Crystal; Symmetry; System; Method; Remark; Result; experimental value
tetragonal BaNbO₂F₃; P4/nmm; -; r2SCAN+rVV10; -; average volume per atom 14 Å³/atom; -
Na2Cu11Au6; R-3m; -; r2SCAN; -; average volume per atom 15 Å³/atom; -
tetragonal Cr₂PtZn; P4/mmm; -; PBE; -; formation energy from the elements -0.2 eV per atom; -
CsPF6; Pa-3; -; an optimally tuned hybrid (PBE-based, with a spin-orbit correction); -; calculated difference between the minimum direct gap and the fundamental gap with the optimally tuned hybrid functional 0.06 eV; -
tetragonal CsAlI₄; I4̄; -; r2SCAN+rVV10; -; "ρ_calc 4.26 g/cm³; formation energy ΔEcp relative to the most competing phases -87 meV per atom; cohesive energy 2.90 eV per atom"; -
orthorhombic FeNbV₂O₈; Imm2; -; r2SCAN+U; -; ρ_calc 4.96 g/cm³; -
orthorhombic La₂Mn₂O₅; Cmcm; -; r2SCAN+U; -; net magnetic moment μ 0.0 μB/atom; -
monoclinic CsMoP₂S₇; C2; double counting: following, kelvin: 600; PBEsol+DMFT at 600 K, paramagnetic; -; "paramagnetic bandgap Eg calculated with DMFT 1.1 eV; largest long-lived local moment along one axis in paramagnetic DMFT 2.7 μB; largest DMFT instantaneous on-site magnetic moment (z component) 2.95 μB"; -
monoclinic ScSn₂NbO₆; Pc; -; HSE06; -; calculated smallest valence-to-conduction band separation at the same k-point 3.29 eV; -
triclinic NaMnF₃; P1; -; r2SCAN; -; "largest atom-resolved magnetic moment 4.23 μB; magnetization 0.67 T; lowest energy among non-FM spin configurations, referenced to FM -9.3 meV per magnetic atom"; -
tetragonal BaGe₂As₂; P4₂mc; -; r2SCAN; -; formation energy from the elements -0.6 eV per atom; -
orthorhombic Li₂SiAs₂; Fdd2; -; r2SCAN; -; formation energy from the elements -0.5 eV per atom; -
cubic Ba₂CrRuO₆; Fm3̄m; -; r2SCAN; -; formation energy from the elements -2.4 eV per atom; -
ZnCN2; I-4m2; -; r2SCAN+D4; without LO-TO splitting; ω_max(Γ) 2111 cm-1; -
tetragonal K₂CoGeO₄; I4̄; -; r2SCAN+U; -; average volume per atom 15 Å³/atom; -
orthorhombic Cs₇Fe₂F₁₁; Cmmm; element: Fe; PBEsol+U+V (U and V by linear response); -; highest PBEsol+U+V on-site magnetic moment 3.45 μB; -
hexagonal ErCl₃; P6₃/mcm; -; vdW-DF3-opt2; 4f moments left out; net magnetic moment μ 0.0 μB/atom; -
inverse trirutile Cr₂WO₆; -; -; PBE; -; net magnetic moment μ 0.0 μB/atom; -
Na7LiGe2O8; P-1; -; r2SCAN; -; average volume per atom 13 Å³/atom; -
CsPb2GaO6; C2/m; -; r2SCAN+rVV10; -; net magnetic moment μ 0.0 μB/atom; -
rhombohedral RbIn(SeO₄)₂; R3̄; -; HSE06; -; formation energy from the elements -1.1 eV per atom; -
Cs2NaSbBr6; Fm-3m; -; r2SCAN; -; "ρ_calc 4.02 g/cm³; formation energy ΔEcp relative to the most competing phases 11 meV per atom; cohesive energy 2.80 eV per atom"; -
MgIr2Ga4; P4/mmm; -; r2SCAN; -; average volume per atom 16 Å³/atom; -
orthorhombic MnAs; Pnma; -; PBE; -; "ρ_calc 7.56 g/cm³; formation energy ΔEcp relative to the most competing phases -54 meV per atom; cohesive energy 3.68 eV per atom; total density of states (TDOS) at EF 0.56 per eV per atom"; MnAs (phase not stated): density = 6.18 g/cm³ (hexagonal)